Simulation summary

According to DFT (PBEsol), substitutional O on the N site (next to 6 Ta) in trigonal NbTa$_{2}$CN$_{2}$ (#156) (1 of 8 replaced) has a substitution energy of -1.44 eV. At the r²SCAN+rVV10 level, substitutional As on the Se site (site 1 of 6) in monoclinic ordered Cd$_{0.5}$Zn$_{0.5}$Se$_{0.75}$Te$_{0.25}$ (#8) (1 of 12 replaced) shows a substitution energy of 2.03 eV. At the r²SCAN+rVV10 level, substitutional Mn on the Cd site (next to 2 S, 1 Se and 1 Te) in triclinic Cd$_{6}$S$_{4}$SeTe (#1) (1 of 12 replaced) shows a substitution energy of -0.43 eV. At the r2SCAN meta-GGA level, substitutional Sb on the vanadium site in 1T-VS$_{2}$ (#164) (1 of 9 replaced) (remark: doubtful: it includes the strain energy of another functional's geometry) shows a substitution energy of 2.45 eV.